Calculated properties

We ran DFT (r2SCAN) on neodymium-doped HfO2, monoclinic P21/c polymorph, 6.25% cation-site substitution, 1.56% of O sites vacant as compensation (fully relaxed Hf30Nd2O63 supercell, one special quasi-random structure) and found that its orientationally averaged static dielectric constant, clamped cell is 18.1, its smallest principal component of the clamped static dielectric tensor is 15.2, its median principal value of the static relative permittivity tensor, constant strain is 18.9 and its ε_max^S (static, largest principal value) is 20.3.
When Pca2₁ Hf0.5Zr0.5O2 with 6.25% La on cation sites, compensated by vacancies on 1.56% of O sites (film orientation (001), -1% biaxial strain, Hf15Zr15La2O63 simulation cell, one quasi-random structure) is calculated with DFT (r2SCAN) (remark: not checked against measurements), the orientationally averaged static dielectric constant, clamped cell is 23.8, the ε_⊥ (static, normal to the film plane, fixed strain) is 26.1, the ⟨ε_∞⟩ is 4.84, the clamped static relative permittivity along a (long axis) is 20.9, the ε_22(0), electronic plus ionic, at fixed strain is 24.4 and the static k value along the polar c axis at fixed strain is 26.1.